First-principles data

RuCl2(CO)2(a) → RuCl2(CO)(a) + CO(a) at the Al-terminated RuAl(100) surface | r2SCAN+rVV10//rev-vdW-DF2 (remark: this method puts whole depositions too far uphill) | reaction energy with each species adsorbed separately 0.96 eV
otherwise H-terminated Si(110), reaction BH3(g) → BH2* + H* (dissociative adsorption) at two top atoms that surface each other across a trough (bare Si and bare Si), 1.25 nm² surface cell | rev-vdW-DF2//r2SCAN+rVV10 (remark: not checked against measurements) | reaction energy relative to the separated reactants -2.23 eV
cleavage of a bond to H in SiHOCH(CH2N(CH3)2)(CH3)* forming SiOCH(CH2N(CH3)2)(CH3)* and H* on nickel (111) | optB88-vdW//rev-vdW-DF2 (remark: not checked against measurements) | reaction energy with each species adsorbed separately -0.37 eV
clean TiN(100), reaction ethanedithiol → C2H5S2* + H* (by S-H scission, on the surface's metal atoms; ethanedithiol = 1,2-ethanedithiol), 1.16 nm² supercell | RPBE//r2SCAN+rVV10 (remark: not checked against measurements) | reaction energy from the separated reactants to the adsorbed products -0.14 eV
bare Cu(111), reaction C2H3O2* → CH3* + CO2 at a full inhibitor layer of acetic acid (bound by AcOH → C2H3O2* + ½ H2; 6.7 per nm²), 1.48 nm² cell | r2SCAN+rVV10 (remark: this method missed its lab check on layers' densities and losses) | reaction energy after desorption of the gaseous product 1.13 eV
Al(CH3CH(CH2)CH3)2* + TiF4* → Al(CH3CH(CH2)CH3)2F* + TiF3* on the Al-terminated Al3Ti(110) surface | r2SCAN+rVV10//rev-vdW-DF2 (remark: this method puts whole depositions too far uphill; may include the slab's own magnetism) | reaction energy with each species adsorbed separately 0.36 eV
amorphous WO3 with 4.1 × 10¹⁴ OH/cm² (model of W native oxide), reaction Ru(dmbd)(CO)3 → C9H9O3Ru* + H* (by C-H scission; Ru(dmbd)(CO)3 = tricarbonyl(2,3-dimethylbutadiene)ruthenium), 1.46 nm² supercell | optB88-vdW//r2SCAN+rVV10 (remark: not checked against measurements; one patch of a glass that a learned potential made) | reaction energy from the separated reactants to the adsorbed products 0.62 eV
the reaction CH3CCH* → CH2CCH* + H* on Si-terminated hexagonal MoSi2(10-11) | optB88-vdW//rev-vdW-DF2 (remark: not checked against measurements) | reaction energy with each species adsorbed separately -0.03 eV
the reaction BH3* + F* → BH2* + HF* on Mo(111) | RPBE//rev-vdW-DF2 (remark: not checked against measurements) | reaction energy with each species adsorbed separately 1.28 eV
bare Rh(111) surface, reaction B2H6 → H* + B2H5* (dissociative adsorption), 0.99 nm² surface cell | rev-vdW-DF2//r2SCAN+rVV10 (remark: not checked against measurements; its electronic state is in doubt; other bonds change too; r2SCAN+rVV10's magnetism here may be an artefact) | reaction energy relative to the separated reactants -1.69 eV
NH2(ads) → NH(ads) + H(ads) on Al-terminated γ-TiAl(110) | rev-vdW-DF2 (remark: not checked against measurements) | reaction energy with each species adsorbed separately -0.64 eV
Si0.5Ge0.5(100)-(2×1), with one Cl on each dimer atom, etch step (*Si)GeCl3 → *SiCl + GeCl2(g) (GeCl2 leaving; once the site has reacted with 2 HCl), at the Ge that starts bonded to Cl at 2.15, Cl at 2.16, Cl at 2.16 and Si at 2.45 Å, whose 2.16 Å bond breaks, whose 2.45 Å bond breaks, 1.22 nm² cell | rev-vdW-DF2//r2SCAN+rVV10 (remark: r2SCAN+rVV10 missed its lab check on desorption; includes the strain of a crowded layer; may include the relief of strain in an etched pit; one random arrangement of the alloy) | ΔE for the reaction giving separated products -0.04 eV | E_des of the gaseous product 0.33 eV
amorphous SiO2 with 4.1 OH per nm², reaction [C4H10O2Si]H* + MoO2Cl2 → [C4H10O2Si]MoO2Cl* + HCl at a full inhibitor layer of butyltrihydroxysilane (bound by Si(nBu)(OH)3 + H* → SiC4H11O2* + H2O; 2.8 per nm²), less one molecule per cell,, 1.45 nm² cell | rev-vdW-DF2//r2SCAN+rVV10 (remark: not checked against measurements; one patch of a glass that a learned potential made; the slab has a lower form) | reaction energy from the separated reactants to the adsorbed products -0.57 eV
amorphous Al2O3 with 7.2 OH/nm², reaction O-H* + Ti(NMe2)4 → O-Ti(NMe2)3* + HNMe2 (Ti(NMe2)4 = tetrakis(dimethylamido)titanium), 1.11 nm² supercell | r2SCAN+rVV10 (remark: not checked against measurements; one patch of a glass that a learned potential made; other bonds change too; the gaseous product is hardly bound there; the slab has a lower form) | reaction energy from the separated reactants to the adsorbed products -1.53 eV
cleavage of adsorbed CH3CHCHC into adsorbed CH2CHCHC and one H adatom on the Si-terminated (021) face of TiSi2 in the C49 structure (lattice constants ordered a < c < b) | rev-vdW-DF2 (remark: not checked against measurements) | reaction energy with each species adsorbed separately 0.04 eV
amorphous Si3N4 with 4.3 NH2 and 4.3 NH per nm², reaction N-H* + HfCl4 → N-HfCl3* + HCl at a full inhibitor layer of butyltrihydroxysilane (bound by Si(nBu)(OH)3 + NH2* → SiC4H11O3* + NH3; 3.4 per nm²), less one molecule per cell,, 1.16 nm² cell | HSE06-D3(BJ)//r2SCAN+rVV10 (remark: not checked against measurements; its edge-sharing tetrahedra may be unusually reactive; one patch of a glass that a learned potential made; the reference layer relaxed to a lower form; the slab has a lower form) | reaction energy from the separated reactants to the adsorbed products -0.10 eV
decomposition of surface-bound SiFCH3 to surface-bound CH3 and SiF on silicon-terminated tetragonal WSi2(112) | RPBE//rev-vdW-DF2 (remark: not checked against measurements; the surface itself rearranges) | reaction energy with each species adsorbed separately -0.14 eV
bare W(110) surface, reaction Hf(NMe2)4 → C8H23HfN4* + H* (by C-H scission; Hf(NMe2)4 = tetrakis(dimethylamido)hafnium) at a full inhibitor layer of methanesulfonic acid (bound by MeSO3H → CH3SO3* + ½ H2; 6.1 per nm²), less one molecule per cell,, 1.48 nm² supercell | r2SCAN+rVV10 (remark: not checked against measurements; a product has no bond to the surface, and might desorb; the inhibitors move aside, over an unknown barrier) | reaction energy from the separated reactants to the adsorbed products -0.18 eV
hydroxylated monoclinic ZrO2(-111), with 4.5 bridging OH per nm², reaction O-H* + MoO2Cl2 → O-MoO2Cl* + HCl at a full inhibitor layer of bis(dimethylamino)dimethylsilane (bound by SiMe2(NMe2)2 + H* → SiC4H12N* + C2H7N; 2.3 per nm²), 1.33 nm² cell | HSE06-D3(BJ)//r2SCAN+rVV10 (remark: not checked against measurements; other bonds change too; the reference layer relaxed to a lower form) | reaction energy from the separated reactants to the separated products 0.62 eV
the reaction CH2NH* → CH2* + NH* on Mo/N-terminated β-Mo2N(001) | rev-vdW-DF2 (remark: not checked against measurements) | reaction energy with each species adsorbed separately -0.31 eV
Ru(0001) with 4.0 Cl per nm² on its terrace, etch step *RuO + *Cl → RuOCl(g) (the Ru is an adatom, and takes Cl from the terrace), 1.01 nm² cell | rev-vdW-DF2//r2SCAN+rVV10 (remark: not checked against measurements; a structure isn't fully relaxed) | energy of reaction forming the adsorbed product, lowest-energy structure found -0.45 eV
surface reaction Ir(CH2CHCH2)(CO)3(ads) + O(ads) → Ir(CH2CCH2)(CO)3(ads) + OH(ads) on Ir(211) | rev-vdW-DF2 (remark: this method puts whole depositions too far uphill) | reaction energy with each species adsorbed separately -0.83 eV
the reaction cyclo[CH2CH2CH2CHCHCH]* → chd* + H* on Si-terminated Mo5Si3(110), chd: 1,3-cyclohexadiene | rev-vdW-DF2 (remark: not checked against measurements) | reaction energy with each species adsorbed separately -0.34 eV
the reaction CoCl2* + SiI3* → CoCl* + SiClI3* on Co/Si-terminated CoSi(100) | optB88-vdW//rev-vdW-DF2 (remark: this method puts whole depositions too far uphill; an adsorbate has partly split) | reaction energy with each species adsorbed separately 0.60 eV
AlCl3I* → AlCl3* + I* on the Al-terminated Al3Ta(110) surface | r2SCAN+rVV10//rev-vdW-DF2 (remark: this method puts whole depositions too far uphill) | reaction energy with each species adsorbed separately -1.05 eV
clean Ge(100)-p(2×2) with buckled dimers, reaction SiH2Cl2 → SiH2Cl* + Cl*, 1.28 nm² supercell | r2SCAN+rVV10 (remark: not checked against measurements) | reaction energy from the separated reactants to the adsorbed products -1.39 eV
Ag(111) with 0.9 Br per nm² on its terrace, etch step *Ag + *Br → AgBr(g) (the Ag is an adatom, and takes Br from the terrace), 1.15 nm² cell | r2SCAN+rVV10 (remark: not checked against measurements) | ΔE_rxn including desorption of the products 2.49 eV | ΔE_rxn before desorption of the products -0.01 eV | E_des(product) 2.50 eV
reaction Cu(dmap)* → Cu(CH3N(CH3)CH2C(CH3)O)* + H* on Al-terminated θ-CuAl2(001), dmap: 1-dimethylamino-2-propoxide | r2SCAN+rVV10//rev-vdW-DF2 (remark: this method puts whole depositions too far uphill) | reaction energy with each species adsorbed separately 0.69 eV
reaction Pt(CH2CHCH2)2(a) → Pt(CH2CHCH2)(CH2CHCH)(a) + H(a) on PtSi(011), Si termination, b < a < c axis convention | rev-vdW-DF2 (remark: this method puts whole depositions too far uphill) | reaction energy with each species adsorbed separately -0.28 eV
reaction CpH* → (Cp)* + H* on Ni-terminated δ-Ni2Si(100) (axes b < a < c) | RPBE//rev-vdW-DF2 (remark: not checked against measurements) | reaction energy with each species adsorbed separately 0.46 eV
otherwise H-covered 4H-SiC(0001) with bilayer steps, reaction SiH2Cl* + H* → SiH2* + HCl(g) (elimination from an adsorbed fragment; the group's Cl leaves with the other site's H) at an atom of a step's edge and the lower terrace's nearest (C-SiH2Cl and Si-H), 2.62 nm² cell | RPBE//r2SCAN+rVV10 (remark: not checked against measurements; the reference surface relaxed to a lower form) | overall reaction energy, products separated 1.01 eV | energy of reaction to the adsorbed products (desorption not included) 1.06 eV | energy required to desorb the gaseous product -0.05 eV
elementary step HI* + O* → OH* + I* on NiSi2(111) with Si termination | rev-vdW-DF2 (remark: not checked against measurements) | reaction energy with each species adsorbed separately -2.17 eV